DFT results

Formula	Case	Functional	Ground-state spin multiplicity
gaseous Mn(CO)5⁻	anion of: pentacarbonylmanganese	ωB97M-V//ωB97X-D3(BJ)	1
gaseous GaH(NH2)⁻	anion of: amidohydridogallium	ωB97M-V//ωB97X-D3(BJ)	1
gaseous NiCl2(SMe2)⁻	anion of: dichloro(dimethyl sulfide)nickel	ωB97M-V//ωB97X-D3(BJ)	2